First-principles data

Q: What does DFT-r2SCAN give for Sn2SiTeSe2S [Cm] (remark: doubtful: the cell and its end members may not have kept one structure)?
A: The mixing energy relative to Sn$_{2}$SiSe$_{3}$S and Sn$_{2}$SiTe$_{3}$S in the Cm structure is -10.25 meV atom⁻¹.